First-principles data

lone Cu ad-atom on Ag(110)
functional: r2SCAN+rVV10
distance to the nearest Ag atom (at the easiest hop's saddle): 2.48 Å
height above the clean surface's outermost atom (at the easiest hop's saddle): 0.90 Å
Bader charge (at the easiest hop's saddle): 0.05 e
magnitude of its Hirshfeld spin moment (at the easiest hop's saddle): 0.00 μB